Task: estimate the GGA-PBE result for Zr2GeO6 (P-1, #2).
Answer: calculated smallest valence-to-conduction band separation at the same k-point 4.12 eV

Q: What does HSE06 give for bridgmanite (MgSiO3) (Pnma)?
A: The calculated smallest valence-to-conduction band separation at the same k-point is 8.04 eV.
In experiments on MgSiO3 (enstatite, Pbca), the band gap is 8.8 eV (300 K, normal-incidence specular reflectance).